Simulation summary

## amorphous form of InGaZnO4, O atom (bonded to 2 In and 1 Ga; 2.82 Å from the defect) at an O vacancy holding two H (charge +2; as one H on metal and a hydroxyl; the missing O was bonded to 3 In and 1 Zn; nearest metals In at 1.8 Å, Zn at 2.0 Å, In at 2.4 Å, In at 2.6 Å and Ga at 3.5 Å)
DFT-r2SCAN results
remark: such values missed their lab check; a learned potential made the glass; includes a lasting rearrangement of the glass
nuclear quadrupole coupling constant C_Q of ¹⁷O: 3.96 MHz
electric field gradient asymmetry parameter: 0.68